Calculated properties

Ru(0001) slab, initially bare, with Cl surface coverage of 5.3 atoms per square nanometre, 0.76 nm^2 surface supercell; r2SCAN+rVV10 (remark: this method missed its lab check on level shifts); work function 4.97 eV; work function shift with respect to the unmodified surface -0.11 eV
reaction Rh(EtCp)(chd)* + O* → Rh(cyclo[CH2CHCHCHCHCH])(EtCp)* + OH* on Rh(111), chd: 1,3-cyclohexadiene; optB88-vdW//rev-vdW-DF2 (remark: the same calculation in rev-vdW-DF2 missed its lab check); ETS − EIS, with the reactants adsorbed separately as the initial state 1.20 eV
thermal ALD of RhAl on Al/Rh-terminated RhAl(110) from Rh(C2H4)2Cp, then Al(CH3)2Cl, then H2, doses: 10 Pa for 2 s then 100 Pa for 10 s then 100 Pa for 10 s, with 5 s purges; a mean-field microkinetic model on optB88-vdW//rev-vdW-DF2 (worse than guessing on published processes) (remark: this model missed its lab check; the model has no sink for the precursor's carbon, so any that stays limits growth; no sign that the precursor is stable); T_max of the ALD window (temperature scan from 50 to 400 °C) 400 °C
the gas-phase reaction Te(vinyl)2 → TeH(vinyl) + C2H2; r2SCAN-D4//PBE0-D3(BJ) (remark: not checked against measurements); reaction enthalpy ΔHr at T = 298 K 161.7 kJ/mol